stannite Cu2CdSnSe4 [I-42m], Mn substituting for Cu, 25% Mn / r²SCAN / lattice constant a: 5.915 Å / unit cell dimension c: 11.68 Å / doped-site bond distance d_avg, averaged over the 4 nearest neighbours: 2.533 Å / change in average atomic volume: 3.984 %
CsKNa2Te2 [#12], lead incorporated on the sodium sublattice, 1 in every 8 substituted / PBEsol / lattice constant a: 9.240 Å / b: 5.324 Å / unit cell dimension c: 9.055 Å / doped-site bond distance d_avg, averaged over the 7 nearest neighbours: 3.476 Å / change in average atomic volume: 2.054 %
Sr3Al11 [#71] / r²SCAN / lattice constant a: 4.485 Å / b: 10.28 Å / unit cell dimension c: 13.22 Å
Sc3Bi2Se [#12], sulfur incorporated on the selenium sublattice, 1 in every 6 substituted / r²SCAN / lattice constant a: 7.122 Å / b: 12.30 Å / unit cell dimension c: 7.156 Å / doped-site bond distance d_avg, averaged over the 6 nearest neighbours: 2.724 Å / change in average atomic volume: -0.728 %